At the r²SCAN+D3(BJ) level, the point defect Ta_V in NbVS5 (P2_1/m, #11) (substitution level 1/4) shows a unit cell dimension a of 8.792 Å, a lattice parameter b of 3.367 Å and a c of 9.956 Å.
At the HSE06 hybrid DFT level, the point defect P_C in LaCO (C2/m, #12) (substitution level 1/8) shows a unit cell dimension a of 7.081 Å, a lattice parameter b of 4.015 Å, a c of 7.468 Å, a mean dopant–nearest-neighbour distance of 1.612 Å and a ΔV/V (per-atom volumes) of 2.416 %.
At the r2SCAN meta-GGA level, TiNb2TaC4 (P4/mmm, #123) shows a unit cell dimension a of 4.443 Å and a c of 4.443 Å.
According to r2SCAN meta-GGA, Pb substituting for Ga (next to 3 N) in Ga3Al3N2P4 (Pm) (1 in 6) has a unit cell dimension a of 6.318 Å, a lattice parameter b of 3.696 Å, a c of 8.971 Å, an average distance from the impurity site to the 3 nearest atoms of 2.402 Å and a ΔV/V (per-atom volumes) of 4.626 %.